Simulation summary

Si(100)(2×1) with two F atoms per dimer (one on each Si), etch step (*Si)2(*SiF)SiF + MeOH(g) → (*Si)2(*SiF)Si(OCH3) + HF(g) (MeOH replacing F), 1.18 nm² slab model by rev-vdW-DF2//r2SCAN+rVV10 (remark: not checked against measurements) → initial-state adsorption energy E_ad (negative for binding) -0.51 eV, energy of reaction for infinitely separated reactants and products 0.10 eV, adsorbed product complex energy with respect to the isolated reactants -0.44 eV, desorption energy E_des of the volatile product 0.54 eV
α-quartz SiO2(0001) with 9.7 geminal silanols per nm², etch step (*O)2Si(OH)2 + HF(g) → (*O)2SiF(OH) + H2O(g) (HF replacing OH, with a neighbouring group of the surface as the proton's relay), 1.44 nm² cell by rev-vdW-DF2//r2SCAN+rVV10 (remark: not checked against measurements) → binding energy of the reactant on the surface before reaction (negative if bound) -0.55 eV, reaction energy at infinite separation of both reactants and products -0.07 eV, final-state energy before desorption, relative to the separated reactants -0.37 eV, desorption energy of the volatile product 0.30 eV